DFT results

Task: estimate the r2SCAN+rVV10 result for a (0001) slab of hexagonal LaMoSe14Ta3W3 (P-6).
Answer: semi-local DFT ionization potential (IP) 3.29 eV and semilocal EA 2.26 eV